crystal & symmetry & system & theory & calculated minimum vertical band gap [eV] \\
\hline
Rb3BAs2 & C2/c & (110) surface, 13.0 Å film & HSE06 hybrid DFT & 1.762 \\
Cd2Hg2ZnTe5 & I-4m2, no. 119 & - & r2SCAN meta-GGA & 0.435 \\
SrCa2O3 & P-3m1 & - & sX-LDA & 5.060 \\
Hg2Zn3S4Se & I-4m2, no. 119 & (100)-oriented surface, 5.9 Å film & HISS+SOC & 2.672 \\